Simulation summary

α-cristobalite SiO2(101) with 4.9 single silanols per nm², band of the O-H stretch of OH bonded to Si (one mode per cell) at the reacting site after the step O-HfCl3* + H2 → O-HfHCl2* + HCl (earlier: HfCl4 binds at O-H and loses Cl as HCl), 1.6 nm² cell by r2SCAN+rVV10 (remark: not checked against measurements; the product may have lower forms) → infrared intensity I⊥ (per cell, field perpendicular to the surface plane) 57 km/mol